Computed values

| Compound | Case | Functional | Remark | Result |
|---|---|---|---|---|
| the reaction H2O* → OH* + H* on Ru(0001) precovered with 6.9 CH3 per nm² | 1.02 nm² cell | harmonic transition-state theory on optB88-vdW//rev-vdW-DF2 | the same calculation in rev-vdW-DF2 missed its lab check on clean surfaces' barriers; any barrier to entering the layer is left out | log₁₀ of the reaction probability per gas-surface collision at 300 °C, without blocking by the layer -3.1 |
| formation of Al(CH3)2* and CH3* from Al(CH3)3* on molybdenum (321) precovered with (CH3)3CN at an areal density of 3.0 × 10¹⁴ cm⁻² | periodic surface cell of 1.67 square nanometres | harmonic transition-state theory on rev-vdW-DF2 | this method missed its lab check on clean surfaces' barriers; the layer has a lower arrangement that the search missed; the layer rearranges into a higher form than its reference, and a lower one may exist; the search may have missed a lower arrangement of the layer; may be too fast, as any rise to the separated fragments isn't counted | log₁₀ of the reaction probability per gas-surface collision at 300 °C, without blocking by the layer -0.1 |
| loss of one H atom from adsorbed HCOOH to the Rh(111) surface, leaving HCOO* and H*, at a fluorine precoverage of 9.9 atoms per nm² | periodic surface cell of 1.01 square nanometres | harmonic transition-state theory on r²SCAN+rVV10//rev-vdW-DF2 | the same calculation in rev-vdW-DF2 missed its lab check on clean surfaces' barriers; the barrier may be too high, as the path starts above the reactants' lowest state; any barrier to entering the layer is left out; the slab's lower magnetic state isn't used | log₁₀ of the reaction probability per gas-surface collision at 300 °C, without blocking by the layer -1.6 |
| reaction Ir(C2H4)2(acac)* → Ir(CH3C(O)CC(CH3)O)(C2H4)2* + H* on Ir(211) precovered with 2.2 Si per nm² | 1.82 nm² cell, acac: acetylacetonate | harmonic transition-state theory on r²SCAN+rVV10//rev-vdW-DF2 | the same calculation in rev-vdW-DF2 missed its lab check on clean surfaces' barriers; may be too fast, as any rise to the separated fragments isn't counted | log₁₀ of the surface reaction probability per collision from the gas phase at 300 °C 0.0 |